Computed values

| formula | case | method | remark | average bond length d_avg in cation layer 1 from the surface (mean of both sides of the slab) [Å] | average bond length d_avg in cation layer 2 from the surface (mean of both sides of the slab) [Å] | average bond length d_avg in cation layer 3 from the surface (mean of both sides of the slab) [Å] |
|---|---|---|---|---|---|---|
| free-standing (100) slab of nonpolar orthorhombic (Pbcn) ZrO2 with 6 cation layers | planes indexed using lattice constants 5.0, 5.6, 5.2 Å, surface oxygen replaced by NH, 1 on each face of the 29 Å² cell | r²SCAN+rVV10 | not checked against measurements; the Pbcn crystal isn't quite a minimum; it may have no barrier to the lower form; only metastable | 2.072 | 2.151 | 2.113 |